Calculated properties

When Hf5 Sc5 Si6 (space group Amm2, orthorhombic) is calculated with r²SCAN, the Sc 3d partial density of states at the Fermi level per eV per Sc atom is 0.82, the Hf 5d partial density of states at the Fermi level per eV per Hf atom is 1.19 and the Si 3p partial density of states at the Fermi level per eV per Si atom is 0.12.
When As3 Ba2 Mo3 (space group P-6m2, hexagonal) is calculated with r²SCAN, the Ba 5d partial density of states at the Fermi level per eV per Ba atom is 0.10, the Mo 4d partial density of states at the Fermi level per eV per Mo atom is 0.20, the As 4s partial density of states at the Fermi level per eV per As atom is 0.001 and the As 4p partial density of states at the Fermi level per eV per As atom is 0.032.
We ran r²SCAN on Y3In2Ga2 (space group C2/m) and found that its Y 4d partial density of states at the Fermi level per eV per Y atom is 1.00, its In 5s partial density of states at the Fermi level per eV per In atom is 0.017, its In 5p partial density of states at the Fermi level per eV per In atom is 0.32, its Ga 4s partial density of states at the Fermi level per eV per Ga atom is 0.028 and its Ga 4p partial density of states at the Fermi level per eV per Ga atom is 0.24.
We ran r²SCAN on Nb1 Zr2 (space group C2/m, monoclinic) and found that its Zr 4d partial density of states at the Fermi level per eV per Zr atom is 0.99 and its Nb 4d partial density of states at the Fermi level per eV per Nb atom is 1.29.
When C1 O5 Ti4 (space group C2/m, monoclinic) is calculated with r2SCAN+U, the Ti 3d partial density of states at the Fermi level per eV per Ti atom is 0.68, the C 2p partial density of states at the Fermi level per eV per C atom is 0.040 and the O 2p partial density of states at the Fermi level per eV per O atom is 0.064.
We ran r²SCAN on Mn1 Ni9 Ta2 (space group P4/mmm, tetragonal) and found that its Ta 5d partial density of states at the Fermi level per eV per Ta atom is 0.24, its Mn 3d partial density of states at the Fermi level per eV per Mn atom is 0.025 and its Ni 3d partial density of states at the Fermi level per eV per Ni atom is 0.096.
When Be12 W1 (space group I4/mmm, tetragonal) is calculated with r²SCAN, the W 5d partial density of states at the Fermi level per eV per W atom is 0.46.
We ran r²SCAN on Sb2 V1 Zr5 (space group I4/mcm, tetragonal) and found that its Zr 4d partial density of states at the Fermi level per eV per Zr atom is 1.02, its V 3d partial density of states at the Fermi level per eV per V atom is 0.74, its Sb 5s partial density of states at the Fermi level per eV per Sb atom is 0.013 and its Sb 5p partial density of states at the Fermi level per eV per Sb atom is 0.13.
We ran r²SCAN on Cu1 In1 Zr1 (space group Cmcm, orthorhombic) and found that its Zr 4d partial density of states at the Fermi level per eV per Zr atom is 1.01, its Cu 3d partial density of states at the Fermi level per eV per Cu atom is 0.084, its In 5s partial density of states at the Fermi level per eV per In atom is 0.014 and its In 5p partial density of states at the Fermi level per eV per In atom is 0.16.
We ran r²SCAN on ordered Sr0.5Ca0.5Ag (space group P4/mmm, tetragonal) and found that its Sr 4d partial density of states at the Fermi level per eV per Sr atom is 1.05, its Ca 3d partial density of states at the Fermi level per eV per Ca atom is 0.82 and its Ag 4d partial density of states at the Fermi level per eV per Ag atom is 0.032.
We ran r²SCAN on Fe3Ta2S8 (space group Pbam) and found that its Fe 3d partial density of states at the Fermi level per eV per Fe atom is 0.43, its Ta 5d partial density of states at the Fermi level per eV per Ta atom is 0.059 and its S 3p partial density of states at the Fermi level per eV per S atom is 0.055.
We ran r²SCAN on Cu2 Hf2 Ti3 (space group R3m, rhombohedral) and found that its Hf 5d partial density of states at the Fermi level per eV per Hf atom is 0.71, its Ti 3d partial density of states at the Fermi level per eV per Ti atom is 0.69 and its Cu 3d partial density of states at the Fermi level per eV per Cu atom is 0.14.
We ran r²SCAN on Ge1 S2 Sc4 Se1 (space group P2/m, monoclinic) and found that its Sc 3d partial density of states at the Fermi level per eV per Sc atom is 0.61, its Ge 4s partial density of states at the Fermi level per eV per Ge atom is 0.003, its Ge 4p partial density of states at the Fermi level per eV per Ge atom is 0.11, its Se 4p partial density of states at the Fermi level per eV per Se atom is 0.065 and its S 3p partial density of states at the Fermi level per eV per S atom is 0.049.
When NaCeRhH6 (space group F-43m) is calculated with r²SCAN, the Ce 5d partial density of states at the Fermi level per eV per Ce atom is 0.50, the Ce 4f partial density of states at the Fermi level per eV per Ce atom is 1.25, the Rh 4d partial density of states at the Fermi level per eV per Rh atom is 0.44 and the H 1s partial density of states at the Fermi level per eV per H atom is 0.046.
We ran r²SCAN on Dy1 Ga3 (space group P63/mmc, hexagonal) and found that its Dy 5d partial density of states at the Fermi level per eV per Dy atom is 0.25, its Ga 4s partial density of states at the Fermi level per eV per Ga atom is 0.039 and its Ga 4p partial density of states at the Fermi level per eV per Ga atom is 0.15.
When Co4 Hf5 Mn1 (space group P4/mmm, tetragonal) is calculated with r²SCAN, the Hf 5d partial density of states at the Fermi level per eV per Hf atom is 0.42, the Mn 3d partial density of states at the Fermi level per eV per Mn atom is 0.79 and the Co 3d partial density of states at the Fermi level per eV per Co atom is 0.18.